Calculations on NaAlGa (P4/nmm) (on the lattice of NaAlSi) with DFT (PBEsol) yield an e-ph resistivity at 300 K (I ∥ c) of 58.45 μΩ·cm.
With r2SCAN meta-GGA, we obtain for Be (beryllium) (P6<sub>3</sub>/mmc) an e-ph resistivity at 300 K (I ∥ c) of 3.935 μΩ·cm and an electron-phonon coupling strength λ of 0.165. Measurements on it find a resistivity of 4.31 μΩ cm (single crystal, along c, 293 K, 99.99 wt% pure) and an electron–phonon coupling constant of 0.24 (recommended thermodynamic lambda).
With DFT (PBEsol), we obtain for hcp calcium (started as hcp) an e-ph resistivity at 300 K (I ∥ c) of 7.882 μΩ·cm and an electron MFP at 300 K of 29.55 nm. When Ca (fcc, Fm-3m) is measured, the resistivity is 3.43 μΩ cm.